Simulation summary

Compound	Theory	Remark	Result
unsupported defect-free monolayer hexagonal BN carrying a single oxygen atom	r2SCAN+rVV10	r2SCAN+rVV10 missed the one such barrier measured; bonds of the sheet break open; the atom probably desorbs more easily than it passes	penetration barrier through the sheet from the landing site 3.71 eV
one ruthenium atom on an unsupported 1H-WSe2 monolayer with two neighbouring selenium vacancies on the upper side	rev-vdW-DF2 on r2SCAN+rVV10 geometries	not checked against measurements	activation energy for passing through the sheet from above, starting from the landing site 3.91 eV; activation energy for passing through the sheet from below, starting from the landing site 1.09 eV